Computed values

r2SCAN+D3(BJ) run on Sn2TeO6 (P-31m) finished: hole mass (harmonic mean over directions) = 3.114 m_e, shear modulus (Hill average) = 35.71 GPa, Young's modulus (Hill average) = 90.40 GPa, elastic constant C11 = 288.9 GPa, elastic constant C12 = 87.35 GPa
PBEsol run on LaAgInGa2 (Imm2) finished: formation energy = -0.49 eV/atom
GAM run on β-manganese(II) pyrovanadate, biaxial ε∥ = -1.6%, (001) plane (remark: without LO-TO splitting) finished: highest zone-center phonon frequency = 841 cm-1
r²SCAN run on Pb4SrTe5 (lead strontium telluride) (R-3m), biaxial ε∥ = -0.8%, (0001) plane finished: volume = 35.3 Å³/atom
LDA run on ordered Sc0.125In0.75Ga0.125N (P3m1) finished: formation energy = -0.44 eV/atom
rMS-RPBEl run on Ac2SiI2 (P-3m1) finished: hole mass (harmonic mean over directions) = 0.514 m_e
AM05 run on Cs2CdTiO4 (I-4) finished: mean electron effective mass = 0.59 m_e
MACE-MPA-0 (machine-learned potential) run on ordered PbS0.5Se0.25Te0.25 (P3m1) (remark: without LO-TO splitting) finished: highest zone-center phonon frequency = 215 cm-1
PET-OMAD-S (machine-learned potential) run on Mg3STe2 (P3m1) finished: bulk modulus = 39 GPa
PBEsol+DMFT run on Mn-Ru-Pd-Co compound MnRu2PdCo2 (P4mm) (remark: not the ground state) finished: largest lasting moment of a d shell in the paramagnet = 3.309 μB, largest instantaneous moment of a d shell = 3.518 μB
r²SCAN run on Nb5B6 (Cmmm) finished: longest distance from B to its first shell of neighbours = 1.884 Å
PET-MAD-S 1.6 (machine-learned potential) run on Zr4TlCdC2 (zirconium thallium cadmium carbide) (P-6m2) finished: bulk modulus = 100 GPa
HSE03 run on Fe-Ni compound Fe3Ni7 (C2/m) finished: calculated band gap = 0.00 eV
HSE06 run on Mg2SiSe4 (P-3m1) finished: density = 3.997 g/cm³, mean distance to the nearest neighbour = 2.402 Å, lattice constant a = 7.754 Å, lattice constant c = 6.264 Å, mean distance from the Se site to its first shell of neighbours = 2.285 Å
MS1 run on Gd2Si2O7 (gadolinium disilicate) (C2/m) (remark: doubtful) finished: hole mass (harmonic mean over directions) = 1.234 m_e
HSE06 run on thortveitite-type scandium digermanate, at p = 6 GPa finished: lattice constant a = 6.496 Å, lattice constant b = 8.573 Å, lattice constant c = 4.867 Å, density = 4.353 g/cm³, mean distance to the nearest neighbour = 1.788 Å, shortest distance from Sc to its first shell of neighbours = 2.052 Å
HSE06 run on ordered Hg0.5Zn0.5S0.5Se0.5 (R3m) finished: calculated smallest direct gap = 0.728 eV
PET-OMAD-S (machine-learned potential) run on Ti4SnC2Se (P-6m2) finished: shear modulus (Hill average) = 99.76 GPa, Young's modulus (Hill average) = 243.9 GPa, elastic constant C11 = 272.3 GPa, elastic constant C12 = 85.87 GPa, elastic constant C13 = 82.95 GPa, elastic constant C33 = 268.8 GPa
r²SCAN run on La5Nb2O12 (lanthanum niobium oxide) (C2/m), +1.5% uniaxial strain parallel to [100] finished: volume = 15.6 Å³/atom
HSE06 run on Li2SrGeSe4 (I-42m) finished: volume = 24.2 Å³/atom
PBEsol+DMFT run on 211 MAX phase Ti2AlC finished: largest lasting moment of a d shell in the paramagnet = 0.084 μB, largest instantaneous moment of a d shell = 1.553 μB, mass enhancement of the quasiparticles = 1.103
HSE06 run on YSeS (Cm) finished: lattice constant a = 9.096 Å, lattice constant b = 4.377 Å, lattice constant c = 7.464 Å, density = 4.489 g/cm³, mean distance to the nearest neighbour = 2.593 Å, β of the conventional cell = 95.44 °
r²SCAN run on CsRbZnFeH6 (P3m1) finished: volume = 14.8 Å³/atom
PBEsol run on Ti-Cu-Cd compound TiCu4Cd (F-43m), same cell size and shape as ZrCu4Cd finished: density of states within about 0.2 eV of the Fermi level = 0.389 states/eV per atom, shear modulus (Hill average) = 57.71 GPa, Young's modulus (Hill average) = 148.1 GPa, elastic constant C11 = 177.4 GPa, elastic constant C12 = 81.72 GPa, elastic constant C44 = 65.39 GPa